{"compound": "surface reaction CHNH_ads → HCN_ads + H_ads on single-crystal Ru(10-15)", "method": "rev-vdW-DF2", "remark": "not checked against measurements", "reaction energy (each species adsorbed separately) [eV]": -0.39}
{"compound": "anatase TiO2 supercell of 8 formula units with 1 Al substituting for Ti and 1 F for O", "system": "lowest arrangement found, stress-free, space group Cm, the ideal anatase cell's axes a ≤ b, single domain at 0 K and fixed strain", "method": "DFT (PBEsol)", "remark": "the same calculation in r2SCAN+rVV10 missed its lab check", "permittivity between fields of ±1 MV/cm (along a)": 53.4, "polarization induced by 1 MV/cm (along a, in the stiffer sense) [μC/cm²]": 4.64, "energy density stored at 1 MV/cm (along a, in the stiffer sense) [J/cm³]": 2.29, "polarization induced by 1 MV/cm (along a, in the softer sense) [μC/cm²]": 4.65, "energy density stored at 1 MV/cm (along a, in the softer sense) [J/cm³]": 2.29}
{"compound": "single Cr atom on free-standing monolayer 1H-WS2 with a single W vacancy", "method": "HSE06+rVV10 on r2SCAN+rVV10 geometries", "remark": "the same calculation in r2SCAN+rVV10 missed its lab check", "binding energy (at its deepest site, against the free atom, positive if bound) [eV]": 9.27, "energy relative to an adatom on the pristine sheet (at its deepest site) [eV]": -8.44}
{"compound": "isolated neutral Rb–Ru atom pair", "system": "lowest electronic state found, head-on collision, by centre-of-mass energy", "method": "scalar-relativistic r2SCAN", "remark": "not checked against measurements", "distance of closest approach (at 1 eV) [Å]": 2.030, "distance of closest approach (at 3 eV) [Å]": 1.853, "distance of closest approach (at 10 eV) [Å]": 1.636, "distance of closest approach (at 30 eV) [Å]": 1.409, "distance of closest approach (at 100 eV) [Å]": 1.139, "distance of closest approach (at 300 eV) [Å]": 0.905}
{"compound": "clean (100) surface of silicon with p(2×2) ordering of buckled dimers", "system": "Cl atom (in Cl2MoO; bonded to Mo; Cl-Mo 2.23 Å) of reacted MoOCl4 (split into Cl2MoO (on Si) and 2 × Cl (on Si)), coverage 0.85 per nm²", "method": "r2SCAN on r2SCAN+rVV10 geometries", "remark": "other products may be lower; less sure, as electrons probably drifted into a level that the hole pulls down", "Bader charge of Cl (with the core hole, counting its charge) [e]": 0.09, "adsorbate's gain of Bader electrons with the core hole (which overstates the charge transfer)": 0.51}
{"compound": "H2O adsorbed on bare α-quartz SiO2(0001) with siloxane-bridge termination", "system": "coverage 0.70 per nm², intact", "method": "CCSD(T)-corrected RPA+rSE//r2SCAN+rVV10", "remark": "not checked against measurements", "adsorption energy (negative if bound) [eV]": -0.16}
{"compound": "(Ca, Si)-codoped w-GaN with Ca on 16.7% and Si on 16.7% of cation sites", "system": "(0001) film at -2% biaxial strain, one quasi-random Ga32Ca8Si8N48 cell, single domain", "method": "r2SCAN+rVV10", "remark": "functionals disagree widely", "clamped-ion piezoelectric constant e33 [C/m²]": -0.82, "internal-strain part of the piezoelectric constant e33 [C/m²]": 1.20}
{"compound": "monoclinic HfO2", "system": "oxygen vacancy (VO), on the O site with 3 Hf neighbours at a mean 2.08 Å, net spin 0 μB at charge +2 and 1 μB at charge +1", "method": "HISS", "mass-weighted displacement ΔQ between the charge states (+2/+1) [amu^½ Å]": 3.67, "largest displacement of an atom between the charge states (+2/+1) [Å]": 0.22}
{"compound": "gaseous Cu(OH)(Me-amd)", "system": "name: (N,N'-dimethylacetamidinato)(hydroxo)copper", "method": "binary-encounter-Bethe (BEB) theory on Hartree-Fock orbitals with an ωB97M-V threshold", "remark": "not checked against measurements; Hartree-Fock's electronic state may differ from DFT's", "total electron-impact ionization cross section at 50 eV [Å²]": 15.9, "total electron-impact ionization cross section at 70 eV [Å²]": 17.5, "total electron-impact ionization cross section at 100 eV [Å²]": 17.6, "total electron-impact ionization cross section at 200 eV [Å²]": 14.9, "total electron-impact ionization cross section at 500 eV [Å²]": 9.31, "total electron-impact ionization cross section at 1000 eV [Å²]": 5.82}
{"compound": "isolated neutral Mg–S atom pair", "system": "lowest electronic state found, classical scattering by the repulsive part of the potential, by centre-of-mass energy", "method": "scalar-relativistic PBE0", "remark": "not checked against measurements", "momentum-transfer cross section (at 100 eV) [Å²]": 2.68, "momentum-transfer cross section (at 300 eV) [Å²]": 1.43, "momentum-transfer cross section (at 1000 eV) [Å²]": 0.663, "momentum-transfer cross section (at 3000 eV) [Å²]": 0.263}
{"compound": "CH adsorbed on Rh(211)", "system": "1.07 nm² cell", "method": "RPBE//rev-vdW-DF2", "mean formation energy per adsorbate (13.1 per nm², against CH4(g) and H2(g)) [eV]": 1.66, "mean formation energy per adsorbate (15.0 per nm², against CH4(g) and H2(g)) [eV]": 1.86, "mean formation energy per adsorbate (15.9 per nm², against CH4(g) and H2(g)) [eV]": 1.95, "mean formation energy per adsorbate (16.9 per nm², against CH4(g) and H2(g)) [eV]": 2.05}
{"compound": "Cl⁻ + ICl2⁺ ion-pair channel of gas-phase ICl3 under electron impact", "method": "B2GP-PLYP-D3(BJ)//ωB97X-D3(BJ)", "remark": "not checked against measurements", "thermochemical threshold energy at 0 K [eV]": 7.00}
{"compound": "a-InGaZnO4 obtained at a quenching rate of 3 K ps⁻¹", "system": "O atom (bonded to 1 In, 1 Ga and 2 Zn at 1.82 to 2.38 Å), defect-free, quenched sample 3", "method": "r2SCAN meta-GGA", "remark": "such values missed their lab check; a learned potential made the glass", "quadrupole coupling C_Q of ¹⁷O [MHz]": -3.44, "field-gradient asymmetry η": 0.85}
{"compound": "surface step Al(CH3)2Cl2* + ScCl2* → Al(CH3)Cl2* + Sc(CH3)Cl2* on the Al/Sc-terminated (111) face of Al3Sc", "method": "harmonic transition-state theory on r2SCAN+rVV10//rev-vdW-DF2", "remark": "the same calculation in rev-vdW-DF2 missed its lab check on barriers; the saddle is only one stage's, and another may be higher; DFT didn't follow the whole path", "log10 of the forward rate constant in s⁻¹ (200 °C, per site at unit coverages)": 3.4, "log10 of the forward rate constant in s⁻¹ (300 °C, per site at unit coverages)": 5.1, "log10 of the forward rate constant in s⁻¹ (400 °C, per site at unit coverages)": 6.3, "log10 of the backward rate constant in s⁻¹ (300 °C, per site at unit coverages)": 1.5}
{"compound": "threefold-coordinated Ga with a dangling bond, bonded to two As and one O, near the interface of Al2O3 on the Ga-terminated GaAs(001) surface", "system": "0.5 Å into the GaAs from interface 2, the lower cation-terminated (001) face of GaAs against Al2O3, total charge 0, reaction: Ga• + NH3 → Ga-NH2 + H", "method": "HISS", "remark": "one path at one site in one model; the released atom ends up bonded, not free; not checked against measurements", "energy of the transition state relative to the neutral dangling bond alone and NH3 in the gas [eV]": 1.20, "energy of the final state relative to the neutral dangling bond alone and NH3 in the gas [eV]": 0.64}
{"compound": "AlN (wurtzite), Gd content 33.3% of cation sites", "system": "(0001) film at 0% biaxial strain, one quasi-random Al32Gd16N48 cell", "method": "r2SCAN+rVV10", "remark": "not checked against measurements", "longitudinal sound speed along c at open circuit [km/s]": 6.94}
{"compound": "gaseous ZrCl(OH)", "system": "name: chloro(hydroxo)zirconium", "method": "B2GP-PLYP-D3(BJ)//ωB97X-D3(BJ)", "remark": "not checked against measurements; a ground state's spin is unsure; not a one-electron transition, so may not be a spectrum's first strong band", "vertical ionization energy [eV]": 6.96}
{"compound": "Si adatom on the Si-terminated (101) surface of ThSi2-type LaSi2", "system": "top atoms shifted to the lowest form found in the cut's own cell", "method": "r2SCAN meta-GGA", "remark": "this method missed its lab check on pure metals' adatoms; a lower path may exist", "migration barrier (along [010]) [eV]": 0.51, "activation energy of diffusion, formation plus migration (along [010], stoichiometric crystal at 300 °C) [eV]": 0.77, "migration barrier (across [010]) [eV]": 1.15, "activation energy of diffusion, formation plus migration (across [010], stoichiometric crystal at 300 °C) [eV]": 1.41, "migration barrier counted from the lowest metastable state on its path (across [010]) [eV]": 0.66}
{"compound": "the gas-phase dissociative electron attachment e⁻ + GaH2I → GaH2 + I⁻", "method": "B2GP-PLYP-D3(BJ)//ωB97X-D3(BJ)", "remark": "not checked against measurements", "thermochemical threshold energy at 0 K [eV]": 0.40}
{"compound": "formation of Al(C2H5)2* and N(CH3)2* from Al(N(CH3)2)(C2H5)2* on the Al3Ti(110) surface terminated by aluminum", "method": "harmonic transition-state theory on optB88-vdW//rev-vdW-DF2", "remark": "the same calculation in rev-vdW-DF2 missed its lab check on barriers", "log10 of the forward rate constant in s⁻¹ (200 °C)": 2.6, "log10 of the forward rate constant in s⁻¹ (300 °C)": 4.5, "log10 of the forward rate constant in s⁻¹ (400 °C)": 5.8, "log10 of the backward rate constant in s⁻¹ (300 °C, per site at unit coverages)": 4.3, "log10 of the reaction probability per collision from the gas (300 °C)": 0.0}
{"compound": "zb-Al0.67Sc0.33N with 18.8% of the cations replaced by Zn and 6.25% of the N sites left vacant for charge compensation", "system": "stress-free, one quasi-random Al23Sc16Zn9N45 cell", "method": "r2SCAN+rVV10", "effective coordination number of Al": 3.8, "mean bond length of Al [Å]": 1.898, "effective coordination number of Sc": 3.9, "mean bond length of Sc [Å]": 2.072, "effective coordination number of Zn": 3.2, "mean bond length of Zn [Å]": 1.967}
{"compound": "amorphous In-Ga-Zn oxide (In:Ga:Zn = 3:1:2)", "system": "O atom (bonded to 3 In and 1 Zn; 3.71 Å from the defect) at an O vacancy holding two H (charge +2; as one H on metal and a hydroxyl; the missing O was bonded to 4 In; nearest metals In at 2.0 Å, In at 2.2 Å, In at 2.3 Å, In at 2.5 Å and Ga at 3.5 Å)", "method": "HSE06 on r2SCAN geometries", "remark": "such values missed their lab check; a learned potential made the glass; includes a lasting rearrangement of the glass", "quadrupole coupling C_Q of ¹⁷O [MHz]": -1.85}
{"compound": "Cu2O(100) slab with 5.6 bridge-bonded OH per nm² (native Cu oxide model)", "system": "(ethylcyclopentadienyl)(pyrrolyl)ruthenium adsorbed, 1.43 nm² cell, gas at 10 Pa", "method": "transition-state theory on r2SCAN+rVV10", "remark": "not checked against measurements", "log10 of the equilibrium fractional coverage by the intact molecule, ignoring reactions (250 °C)": -3.5}
{"compound": "Ga2O3 (gallium oxide)", "space_group": "C2/m", "system": "β-gallia-type structure, axes b < c < a, β = 104°, in uniaxial strain normal to (001), lateral lattice held", "method": "r2SCAN meta-GGA", "strain energy (at 1.2% tensile strain) [meV/atom]": 1.6, "strain energy (at 3% tensile strain) [meV/atom]": 9.8, "strain energy (at 6% tensile strain) [meV/atom]": 38.4, "strain energy (at 7.5% tensile strain) [meV/atom]": 58.9, "strain energy (at 9% tensile strain) [meV/atom]": 83.1}